Simulation summary

Formula, System, Theory, Remark, Quadrupole coupling C_Q of ²H [MHz], Field-gradient asymmetry η
amorphous InGaZnO_x (In/Ga/Zn molar ratio 2/1/1), "H atom (neighbours In at 1.81 Å (which has 4 O), In at 1.94 Å (5 O); nearest O at 2.61 and 2.69 Å) at an O vacancy holding one H (charge +1; as H on metal; the missing O was bonded to 3 In; nearest metals In at 1.9 Å, In at 2.1 Å, In at 2.3 Å, In at 3.1 Å and Ga at 3.3 Å)", r2SCAN meta-GGA, "such values missed their lab check, which had only other elements; a learned potential made the glass", 0.059, 0.29
amorphous InGaZnO_x (In/Ga/Zn molar ratio 3/1/2), "H atom (of a hydroxyl; nearest O at 0.980 and 2.15 Å; its O has Zn at 2.11 Å (which has 4 O), In at 2.17 Å (5 O), In at 2.34 Å (6 O)) at interstitial H (charge +1; as a hydroxyl; nearest metals Zn at 2.4 Å, In at 2.5 Å, Zn at 2.7 Å, In at 2.8 Å and Ga at 2.8 Å)", LAK on r²SCAN geometries, "such values missed their lab check, which had only other elements; a learned potential made the glass", 0.253, 0.05
non-crystalline Ga-Zn oxide of metal composition Ga:Zn = 1:5, "H atom (of a hydroxyl; nearest O at 0.991 and 1.76 Å; its O has Ga at 1.90 Å (which has 4 O), Zn at 2.19 Å (4 O), Zn at 2.41 Å (4 O)) at interstitial H (charge +1; as a hydroxyl; nearest metals Zn at 2.4 Å, Ga at 2.5 Å, Zn at 2.6 Å, Zn at 2.6 Å and Zn at 2.8 Å)", LAK on r²SCAN geometries, "such values missed their lab check, which had only other elements; a learned potential made the glass; includes a lasting rearrangement of the glass", 0.219, 0.01
non-crystalline In-Ga oxide of metal composition In:Ga = 1:5, "H atom (of a hydroxyl; nearest O at 0.996 and 1.62 Å; its O has Ga at 1.92 Å (which has 4 O), In at 2.24 Å (5 O)) at interstitial H (charge -1; as a hydroxyl; nearest metals Ga at 2.6 Å, In at 2.7 Å, Ga at 2.8 Å, Ga at 2.9 Å and Ga at 3.2 Å)", HSE06 on r²SCAN geometries, "such values missed their lab check, which had only other elements; a learned potential made the glass; metals trap two of the electrons, and in HSE06 such forms are almost never as stable as charge +1; includes a lasting rearrangement of the glass", 0.201, 0.10
non-crystalline In-Ga oxide of metal composition In:Ga = 2:1, "H atom (neighbours In at 1.85 Å (which has 5 O), In at 1.94 Å (6 O); nearest O at 2.44 and 2.57 Å) at interstitial H (charge -1; as H on metal; nearest metals In at 1.9 Å, In at 1.9 Å, Ga at 2.6 Å, In at 3.2 Å and Ga at 3.3 Å)", r2SCAN meta-GGA, "such values missed their lab check, which had only other elements; a learned potential made the glass; usually not the lowest form at this charge; includes a lasting rearrangement of the glass", 0.074, 0.07
amorphous InGaZnO_x (In/Ga/Zn molar ratio 1/1/2), "H atom (of a hydroxyl; nearest O at 0.967 and 2.50 Å; its O has Zn at 1.99 Å (which has 4 O), In at 2.27 Å (6 O), In at 2.36 Å (6 O)) at interstitial H (charge +1; as a hydroxyl; nearest metals Zn at 2.4 Å, In at 2.6 Å, In at 2.7 Å, Zn at 2.9 Å and Zn at 3.0 Å)", r2SCAN meta-GGA, "such values missed their lab check, which had only other elements; a learned potential made the glass", 0.300, 0.01
non-crystalline Ga-Zn oxide of metal composition Ga:Zn = 1:2, "H atom (neighbours Ga at 1.62 Å (which has 3 O), Zn at 1.84 Å (3 O); nearest O at 2.77 and 2.85 Å) at an O vacancy holding one H (charge +1; as H on metal; the missing O was bonded to 1 Ga and 3 Zn; nearest metals Ga at 1.8 Å, Zn at 2.3 Å, Zn at 2.4 Å, Zn at 2.5 Å and Zn at 3.6 Å)", HSE06 on r²SCAN geometries, "such values missed their lab check, which had only other elements; a learned potential made the glass", 0.092, 0.03
amorphous In-Ga oxide (In:Ga = 1:1), "H atom (neighbours Ga at 1.64 Å (which has 3 O), In at 1.91 Å (4 O); nearest O at 2.29 and 2.40 Å) at an O vacancy holding one H (charge -1; as H on metal; the missing O was bonded to 1 In and 3 Ga; nearest metals In at 1.5 Å, Ga at 1.7 Å, Ga at 2.1 Å, Ga at 2.7 Å and Ga at 3.0 Å)", LAK on r²SCAN geometries, "such values missed their lab check, which had only other elements; a learned potential made the glass; metals trap two of the electrons, and in HSE06 such forms are almost never as stable as charge +1; includes a lasting rearrangement of the glass", 0.076, 0.39
amorphous InGaZnO_x (In/Ga/Zn molar ratio 3/2/1), "H atom (neighbours Ga at 1.57 Å (which has 3 O), Ga at 2.02 Å (4 O); nearest O at 2.36 and 2.63 Å) at an O vacancy holding one H (charge +1; as H on metal; the missing O was bonded to 1 In and 2 Ga; nearest metals Ga at 1.7 Å, Ga at 2.1 Å, In at 2.5 Å, Ga at 3.0 Å and Zn at 3.6 Å)", r2SCAN meta-GGA, "such values missed their lab check, which had only other elements; a learned potential made the glass", 0.088, 0.10
amorphous InGaZnO_x (In/Ga/Zn molar ratio 5/1/6), "H atom (neighbours Zn at 1.74 Å (which has 3 O), Zn at 1.75 Å (3 O), Zn at 1.91 Å (3 O); nearest O at 2.73 and 2.82 Å) at an O vacancy holding one H (charge +1; as H on metal; the missing O was bonded to 4 Zn; nearest metals Zn at 1.9 Å, Zn at 1.9 Å, Zn at 1.9 Å, Zn at 2.2 Å and Ga at 3.4 Å)", r2SCAN meta-GGA, "such values missed their lab check, which had only other elements; a learned potential made the glass", -0.043, 0.55
amorphous InGaZnO_x (In/Ga/Zn molar ratio 3/1/1), "H atom (neighbours In at 1.75 Å (which has 4 O), In at 2.44 Å (5 O); nearest O at 2.36 and 2.48 Å) at an O vacancy with one H 2.7 Å away (charge -1; as H on metal; the missing O was bonded to 4 In; the metals nearest to the vacant site are In at 1.9 Å, In at 2.3 Å, In at 2.6 Å, In at 2.7 Å and In at 2.8 Å)", HSE06 on r²SCAN geometries, "such values missed their lab check, which had only other elements; a learned potential made the glass; it may ionize in a larger cell; metals trap two of the electrons, and in HSE06 such forms are almost never as stable as charge +1", 0.053, 0.26
amorphous InGaZnO_x (In/Ga/Zn molar ratio 1/4/1), "H atom (of a hydroxyl; nearest O at 1.005 and 1.58 Å; its O has Zn at 1.90 Å (which has 4 O), Zn at 1.95 Å (4 O), Ga at 2.26 Å (5 O)) at interstitial H (charge +1; as a hydroxyl; nearest metals Ga at 2.3 Å, Zn at 2.4 Å, Zn at 2.4 Å, Ga at 2.7 Å and Ga at 3.0 Å)", r2SCAN meta-GGA, "such values missed their lab check, which had only other elements; a learned potential made the glass", 0.178, 0.05
non-crystalline In-Ga oxide of metal composition In:Ga = 1:2, "H atom (of a hydroxyl; nearest O at 0.991 and 1.56 Å; its O has Ga at 1.92 Å (which has 4 O), Ga at 2.13 Å (5 O), In at 2.42 Å (6 O)) at interstitial H (charge -1; as a hydroxyl; nearest metals Ga at 2.4 Å, Ga at 2.5 Å, Ga at 2.6 Å, Ga at 2.6 Å and In at 2.8 Å)", LAK on r²SCAN geometries, "such values missed their lab check, which had only other elements; a learned potential made the glass; metals trap two of the electrons, and in HSE06 such forms are almost never as stable as charge +1; includes a lasting rearrangement of the glass", 0.200, 0.09
amorphous Ga-Zn oxide (Ga:Zn = 2:1), "H atom (neighbours Ga at 1.54 Å (which has 3 O); nearest O at 2.46 and 2.59 Å) at interstitial H (charge -1; as H on metal; nearest metals Ga at 1.5 Å, Ga at 2.6 Å, Ga at 2.8 Å, Ga at 3.1 Å and Zn at 3.1 Å)", r2SCAN meta-GGA, "such values missed their lab check, which had only other elements; a learned potential made the glass; usually not the lowest form at this charge; includes a lasting rearrangement of the glass", 0.083, 0.08
amorphous InGaZnO_x (In/Ga/Zn molar ratio 10/1/1), "H atom (of a hydroxyl; nearest O at 0.988 and 1.79 Å; its O has Zn at 1.99 Å (which has 5 O), In at 2.25 Å (6 O), In at 2.33 Å (5 O)) at interstitial H (charge +1; as a hydroxyl; nearest metals Zn at 2.5 Å, In at 2.8 Å, In at 2.9 Å, In at 2.9 Å and In at 3.0 Å)", HSE06 on r²SCAN geometries, "such values missed their lab check, which had only other elements; a learned potential made the glass", 0.225, 0.04
amorphous In-Ga-Zn oxide (In:Ga:Zn = 4:1:1), "H atom (neighbours Zn at 1.75 Å (which has 3 O), In at 1.84 Å (5 O); nearest O at 2.51 and 2.82 Å) at interstitial H (charge -1; as H on metal; nearest metals Zn at 1.8 Å, In at 1.8 Å, Zn at 3.2 Å, Ga at 3.4 Å and Ga at 3.7 Å)", LAK on r²SCAN geometries, "such values missed their lab check, which had only other elements; a learned potential made the glass; usually not the lowest form at this charge; includes a lasting rearrangement of the glass", 0.067, 0.19